DFT results

DFT (LDA) run on intermetallic Fe₈Al in I4/mmm, no. 139 (remark: doubtful: it includes the strain energy of another functional's geometry) finished: ΔEf = 0.01 eV per atom
DFT-PBEsol run on BaPtH₂ (barium platinum hydride) in R3̄m, no. 166 (remark: doubtful: it relaxed to a cell whose proportions differ from the given one's by over 8%) finished: C13 = 28.88 GPa, C33 = 26.59 GPa, C44 = 9.34 GPa, Hill-averaged Poisson ratio = 0.346, speed of sound (longitudinal, polycrystalline) = 2.511 km s⁻¹, transverse sound velocity vt of the polycrystalline aggregate = 1.219 km s⁻¹
DFT-PBEsol run on Ba₃Au₂Cd₂As₄ (barium gold cadmium arsenide) in P3̄m1, no. 164 finished: volume per atom = 26.6 Å³ per atom
DFT-PBEsol run on ordered Cd₀.₄Zn₀.₆S₀.₈Se₀.₂ in Imm2, no. 44 finished: volume per atom = 21.9 Å³ per atom